Calculated properties

tetragonal (P42/nmc) ZrO2 with N on 1.56% of the anion sites and H on 1.56% of the anion sites, stress-free, Zr32O62NH cell by DFT-LDA (remark: the same calculation in r2SCAN+rVV10 missed its lab check) → orientationally averaged static dielectric constant, clamped cell 39.4, smallest principal component of the clamped static dielectric tensor 21.0, intermediate principal component of the static permittivity tensor (clamped) 47.7, largest eigenvalue of the static dielectric tensor at fixed strain 49.6
amorphous Ga-Zn mixed oxide with a molar Ga-to-Zn ratio of 5:1, Ga atom (bonded to 4 O at 1.82 to 1.87 Å) (the higher in coupling of 2 such), no defects, quench #8 by r²SCAN (remark: such values missed their lab check; a learned potential made the glass) → ⁷¹Ga quadrupolar coupling constant C_Q 10.8 MHz, η (EFG) 0.83
antipolar orthorhombic (Pbca) HfO2 with La on 6.25% of the cation sites and Ta on 6.25% of the cation sites, clamped to the polar phase's (001) plane at 0% biaxial strain, in its own lowest orientation, one quasi-random Hf28La2Ta2O64 cell by r2SCAN+rVV10 → unit-cell volume per cation site 33.45 Å^3, mean in-plane stress (tensile positive) -0.3 GPa
gas-phase oxidative addition Rh[MeNC(Me)NMe](CO)$_{2}$ + Cl$_{2}$ → Rh[MeNC(Me)NMe]Cl$_{2}$(CO)$_{2}$, Me-amd: N,N'-dimethylacetamidinate by transition-state theory with Eckart tunneling on ωB97M-V//ωB97X-D3(BJ) (remark: this method missed its lab check on rates; spin-contaminated; may be far slower at low pressure) → log₁₀[k$_{∞}$(100 °C)/(cm³ molec⁻¹ s⁻¹)] -17.7, log₁₀[k$_{∞}$(200 °C)/(cm³ molec⁻¹ s⁻¹)] -16.8, log₁₀[k$_{∞}$(300 °C)/(cm³ molec⁻¹ s⁻¹)] -16.2, log₁₀[k$_{∞}$(400 °C)/(cm³ molec⁻¹ s⁻¹)] -15.8
the aqueous cleavage of the Si-Si bond of SiF3-Si(SiH3)(GeH3)2 (a cluster model of SiGe) by F⁻, 3 further explicit waters, etchant at 1 mol/L, associative path by r2SCAN-D4/SMD//B3LYP-D4 (remark: this method missed its lab check) → G(first intermediate, adduct) − G(separated reactants) at 25 °C -26.2 kJ/mol, relative free energy of TS2 at 25 °C (Si-O bond formation, separated reactants taken as zero) -2.2 kJ/mol, Gibbs free energy change from the separated reactants to the second intermediate, an adduct, at 25 °C -16.5 kJ/mol, Gibbs energy of the third transition state relative to the separated reactants (Si-Si breaks and H transfer, 25 °C) 14.0 kJ/mol, Gibbs free energy of intermediate 3 (bond cleaved, new group on the central atom) relative to the separated reactants at 25 °C -6.9 kJ/mol, free energy of the product complex with respect to the isolated reactants at 25 °C -114.3 kJ/mol
vacancy-compensated Sc-doped Pca2₁ HfO$_{2}$, Sc on 6.25% of cation sites and vacancies on 1.56% of O sites, (111) layer under equibiaxial strain of +3%, one Hf$_{30}$Sc$_{2}$O$_{63}$ special quasi-random cell, domain-wall-free polarization reversal through the tetragonal phase by r2SCAN+rVV10 (remark: the tetragonal structure is distorted) → mean anion–cation relative displacement 0.460 Å, effective charge of an anion over its travel -1.92 e
added Y atom in a-ZrO$_{2}$, in the +3 charge state, mean over the most stable site of each cell by r²SCAN (remark: a learned potential made the glass) → Bader charge of Y 2.25 e, total spin magnetic moment 0.0 μB
the aqueous cleavage of the Sn-O bond of Sn(CH3)(OH)2-OSn(OH)2CH3 (a cluster model of a tin-oxo resist) by HF2⁻, 3 further explicit waters, etchant at 1 mol/L, a path on which the metal first binds the new group by ωB97M-V/SMD//B3LYP-D4 (remark: this method missed its lab check; the metal has fewer neighbors than in many solids, so may react far more easily than its film; the metal may hold too few waters; ωB97M-V's barriers on metals are below measured ones; forms with a further bridge, which can be much lower, were left out) → activation free energy at 25 °C (largest rise from the reactants or any earlier minimum) 26.7 kJ/mol, per-bond log10 TST rate (rate in s⁻¹) for 1 M etchant at T = 25 °C 8.1
beta-gallium sesquioxide (C2/m), complex of O-site C and O-site C, charge +1, spin 1/2, on the O site with 3 Ga at a mean 1.91 Å and the O site with 3 Ga at a mean 1.91 Å, about Ci symmetry, nucleus: O with 3 Ga at 1.83 to 1.95 Å, 2.72 Å from the atom with the most spin, mean of 2 alike by PBEsol on HSE06 geometries → ¹⁷O isotropic hyperfine coupling constant -6.29 MHz, electron–nuclear dipolar coupling constant T for ¹⁷O (A∥ = A$_{iso}$ + 2T) -3.45 MHz, ¹⁷O quadrupole coupling constant 5.10 MHz, atomic spin population (Voronoi partitioning) 0.022 electrons
slab of AlN(10$\bar{1}$0) with one NH$_{2}$ adsorbed at each top-layer Al site and one H at each top-layer N site, etch step *Al + *NH2 + HI(g) → *Al-I + NH3(g) (HI turning NH2 into NH3), 0.93 nm² surface cell by HSE06-D3(BJ)//r2SCAN+rVV10 → computed band gap of the thin slab before the reaction step, including surface states 4.92 eV, HOMO level of the slab before the etch step (E$_{vac}$ = 0) -5.92 eV, vacuum-referenced lowest unoccupied eigenvalue of the slab prior to the step -1.00 eV, computed gap between the highest occupied and lowest unoccupied levels of the thin slab, surface states included, after the step and loss of any gaseous product 4.77 eV, highest occupied energy level of the slab relative to vacuum after the reaction step and removal of any gaseous product -6.35 eV, lowest unoccupied energy level of the slab relative to vacuum after the reaction step and removal of any gaseous product -1.58 eV
amorphous Ga-Zn mixed oxide with a molar Ga-to-Zn ratio of 1:5, Zn atom (neighbours O at 1.93, 1.95, 1.97 and 2.07 Å; nearest metal Zn at 2.71 Å; 3.67 Å from the defect) at an O vacancy holding one H (charge 0; as H on metal; the missing O was bonded to 4 Zn; nearest metals Zn at 1.8 Å, Zn at 1.9 Å, Zn at 2.1 Å, Zn at 2.4 Å and Zn at 3.6 Å) by r²SCAN (remark: a learned potential made the glass; this form is never the stable one in HSE06) → local s spin magnetization inside the PAW sphere 0.003 electrons, p-projected spin density integrated over the atomic PAW sphere 0.002 electrons, n$_{d}$↑ − n$_{d}$↓ in the atom's PAW sphere 0.000 electrons
Si-CH$_{3}$-capped amorphous SiO$_{2}$ with 4.1 groups per nm², one impact of a neutral 25 eV Ar atom, θ = 0°, impact point 0.1 Å from the centre of the largest gap among the topmost atoms, trajectory 1.83 Å from O 1.7 Å beneath the top and 1.53 Å from O 2.5 Å beneath the top, T = 0 K by PBEsol molecular dynamics (remark: not checked against measurements; one trajectory, not a mean; a learned potential made the glass) → number of slab bonds that remain broken 0.00
bare Si(001)-2×1, band of the Ge-H stretch of GeH bonded to three Si (one mode per cell) at the reacting site after the step H2O(g) → OH* + H* (at the two atoms of one dimer (bare Si and bare Ge)), cell area 2.4 nm² by r2SCAN+rVV10 (remark: the product may have lower forms) → ν̃_harm 2079 cm^-1, anharmonic wavenumber ν̃_anh (Morse approximation) 2000 cm^-1, harmonic frequency with H replaced by D 1480 cm^-1
F/a-HfO$_{2}$ at 6.7 F atoms nm⁻², O atom (bonded to H and C; donating an H bond to F) of intact adsorbed HCOOH, 0.84 nm⁻² coverage by r2SCAN on r2SCAN+rVV10 geometries (remark: one small patch, and a learned potential made the glass; the surface is metastable, as it has a lower form; at best metastable, as a reacted form is lower; a bond of the surface opens; less sure, as electrons probably drifted into a level that the hole pulls down) → QTAIM charge of O in the presence of the core hole, including the hole's charge -0.71 e, core-hole-induced increase in the adsorbate's Bader electron count (overestimates CT) 0.23
perovskite BaZrO$_{3}$ with 1 N and 1 F both substituting for O per 8 formula units, most stable arrangement identified, unstressed, Pmm2 (No. 25) by DD-PBE0 on r2SCAN+rVV10 geometries (remark: not checked against measurements; its symmetry isn't settled) → computed energy gap 4.53 eV
the reaction SiI2OC(CH3)(CHC(CH3)(O))* → acac* + SiI2* on Co/Si-terminated CoSi2(110), acac: acetylacetonate by harmonic transition-state theory on RPBE//rev-vdW-DF2 → log10 of the forward rate constant in s⁻¹ at 200 °C 8.0, log10 of the forward rate constant in s⁻¹ at 300 °C 8.8, log10 of the forward rate constant in s⁻¹ at 400 °C 9.3
hexafluoro-1,3-butadiene adsorbed on clean Ta(110), adsorbed without dissociation, 0.81/nm² by rev-vdW-DF2 (remark: the same calculation in r2SCAN+rVV10 missed its lab check; at best metastable, as a reacted form is lower in r2SCAN+rVV10) → ΔE$_{ads}$ (negative means binding) -0.38 eV
gas-phase dissociative ionization e⁻ + Co(vtms)(CO)(NO) → Co(vtms)(NO)⁺ + CO + 2 e⁻, vtms: vinyltrimethylsilane by ωB97M-V//ωB97X-D3(BJ) (remark: not checked against measurements; far from the other functionals; spin-contaminated; a ground state's spin is unsure) → thermodynamic energy threshold E$_{thr}$ at 0 K 7.57 eV
single H substituting for one O in amorphous In–Nb oxide of composition In:Nb = 5:1, 5 sampled electron trap sites, E$_{F}$ at the CBM by HSE06 (relaxed in HSE06) (remark: a learned potential made the glass; not checked against measurements; single trapped electrons weren't searched, and may be lower in hybrids) → fraction of sites where charge state +1 has the lowest formation energy 100 %
V_Ga near the interface of pseudomorphic Al$_{0.25}$Ga$_{0.75}$N on GaN(0001), d = 6.2 Å from interface 1 into GaN, (0001) Ga-face of GaN abutting Al$_{0.25}$Ga$_{0.75}$N, NN: 4 N by HSE (remark: one site in one model) → total spin magnetisation in charge state 0 3 μB, d(N–N), shortest across the vacancy in the 0 charge state 3.44 Å, largest Hirshfeld atomic magnetic moment, on N, in charge state 0 0.68 μB
gallium mononitride, Ga-site Ir, lowest-energy configuration for each charge state by r²SCAN (remark: not checked against measurements) → defect relaxation volume for q = 0 5.0 Å^3, rate of change of formation energy with (001) in-plane biaxial tensile strain at charge 0 -148 meV/%, strain sensitivity of the defect formation energy under [100] uniaxial tensile stress, signed minimum over orientations (q = 0) -74 meV/%, rate of change of the formation energy with uniaxial-stress tensile strain along [100], q = 0, highest value over orientations -38 meV/%
cubic diamond (carbon), complex of a substitutional Mg dopant and a substitutional N dopant, charge 0, spin 1/2, about Cs symmetry, nucleus: C with 3 C at 1.48 to 1.49 Å and 1 Mg at 1.84 Å, 3.0 Å from the atom with the most spin, mean of 2 alike by r2SCAN on HSE06 geometries → atomic spin population (Voronoi partitioning) 0.084 electrons
thermal ALD of RuAl on Al/Ru-terminated RuAl(110) from Ru3(CO)12, then Al(CH3)3, doses: 10 Pa for 2 s then 100 Pa for 10 s, with 5 s purges by a mean-field microkinetic model on r2SCAN+rVV10//rev-vdW-DF2 (worse than guessing on published processes) (remark: this model missed its lab check; growth from the precursor alone may be false; the model has no sink for the precursor's carbon, so any that stays limits growth; saturation is unsure, as dense layers rebuild the surface; the slab's lower magnetic state isn't used; no growth of RuAl, with solid C favoured; that may be false, as this functional puts deposition too far uphill) → net Al growth per cycle at 100 °C 0.00 atoms/nm², net Ru growth per cycle at 100 °C 0.00 atoms/nm², net Al growth per cycle at 200 °C 0.00 atoms/nm², net Ru growth per cycle at 200 °C 0.00 atoms/nm², net Al growth per cycle at 300 °C 0.00 atoms/nm², net Ru growth per cycle at 300 °C 0.00 atoms/nm²
self-adatom on Ir(111) precovered with 23.3 B atoms nm⁻², surface cell area 1.03 nm² by r2SCAN+rVV10//rev-vdW-DF2 (remark: the same calculation in rev-vdW-DF2 missed its lab check on clean surfaces; the search may have missed a lower arrangement of the layer) → formation energy relative to the Ir bulk phase 0.18 eV, change in adsorption energy relative to the clean surface (positive = weaker binding) -1.75 eV